First-principles data

## CsAsO₃ (space group #57)
r2SCAN+rVV10 results
crystal density: 4.62 g/cm^3
formation energy ΔEcp relative to the most competing phases: 22 meV per atom
cohesive energy: 4.17 eV/atom

## Ti₂SeS₂ (space group #71)
r²SCAN results
crystal density: 4.28 g/cm^3
formation energy ΔEcp relative to the most competing phases: 94 meV per atom
cohesive energy: 5.02 eV/atom
Fermi-level density of states: 0.58 per eV per atom